GGA-PBEsol predicts that the cobalt tungsten phosphide CoWP [Pnma] (+5.4% shear, axes [001] and [100]) has an elastic strain energy of 15.31 meV per atom and a shear stress of 7.623 GPa.

CHGNet 0.3.0 (machine-learned potential) gives sodium bismuth titanate [C2/m] (+2% biaxial (100) strain at constant perpendicular cell length) an elastic strain energy of 6.137 meV per atom and an average in-plane stress (tensile positive) of 2.876 GPa.